Computed values

ωB97X-D3(BJ) predicts that the formation of Rh(CH₂CHCH₂)(NH₂)₂(CO)₂ from Rh(CH₂CHCH₂)(CO)₂ and N₂H₄ by gas-phase oxidative addition (remark: a species has a lower, rearranged form) has a molar reaction entropy Δ_rS at T = 298 K and p = 1 bar of -164.8 J/(mol K) and a zero-point energy correction to the reaction enthalpy of -0.6 kJ/mol.
ωB97X-D3(BJ) predicts that the gas-phase silylation WBr5 + SiH2Cl2 → W(SiHCl2)Br4 + HBr (remark: an atom bridges the metal and another atom in the product) has a molar reaction entropy Δ_rS at T = 298 K and p = 1 bar of -22.3 J/(mol K) and a zero-point energy correction to the reaction enthalpy of -5.2 kJ/mol.
ωB97X-D3(BJ) predicts that the gas-phase ligand exchange CoCl2 + Zn(C2H5)2 → Co(C2H5)Cl + Zn(C2H5)Cl has a molar reaction entropy Δ_rS at T = 298 K and p = 1 bar of 18.1 J/(mol K) and a zero-point energy correction to the reaction enthalpy of -1.3 kJ/mol.
ωB97X-D3(BJ) gives the vapor-phase conversion of SiHCl₃ and GeH₄ into SiH₂Cl₂ and GeH₃Cl by exchange of ligands a molar reaction entropy Δ_rS at T = 298 K and p = 1 bar of 19.3 J/(mol K) and a zero-point energy correction to the reaction enthalpy of 3.3 kJ/mol.
ωB97X-D3(BJ) gives AlF₃ + GeH₂ → Al(GeH₂F)F₂ (insertion, gas phase) (remark: a species has a lower isomer) a molar reaction entropy Δ_rS at T = 298 K and p = 1 bar of -121.7 J/(mol K) and a zero-point energy correction to the reaction enthalpy of 13.3 kJ/mol.
ωB97X-D3(BJ) predicts that the gas-phase reaction MoH2Cp2 + Si(OCH3)(OSiH3)3 → MoH2(CH3O)Cp + Si(OSiH3)3(cyclo[CHCHCHCHCH]) (second reactant: a molecular model of a methoxy group; surface modeled: silica) has a molar reaction entropy Δ_rS at T = 298 K and p = 1 bar of 12.1 J/(mol K) and a zero-point energy correction to the reaction enthalpy of -6.6 kJ/mol.
ωB97X-D3(BJ) gives the gas-phase ligand exchange In(CH3)3 + Al(N(CH3)2)3 → In(N(CH3)2)(CH3)2 + Al(N(CH3)2)2(CH3) a molar reaction entropy Δ_rS at T = 298 K and p = 1 bar of 5.9 J/(mol K) and a zero-point energy correction to the reaction enthalpy of 0.5 kJ/mol.
ωB97X-D3(BJ) predicts that the gas-phase oxidative addition IrH(CO)3 + CH3CH2I → IrH(C2H5)I(CO)3 has a molar reaction entropy Δ_rS at T = 298 K and p = 1 bar of -183.9 J/(mol K) and a zero-point energy correction to the reaction enthalpy of 8.5 kJ/mol.
ωB97X-D3(BJ) predicts that the gas-phase oxidative addition TaHCp2 + HBr → TaH2Cp2Br has a molar reaction entropy Δ_rS at T = 298 K and p = 1 bar of -173.7 J/(mol K) and a zero-point energy correction to the reaction enthalpy of 18.8 kJ/mol.
ωB97X-D3(BJ) predicts that the gas-phase ligand exchange TiHCpCl2 + BH3 → TiH2CpCl + BH2Cl has a molar reaction entropy Δ_rS at T = 298 K and p = 1 bar of 21.0 J/(mol K) and a zero-point energy correction to the reaction enthalpy of -2.7 kJ/mol.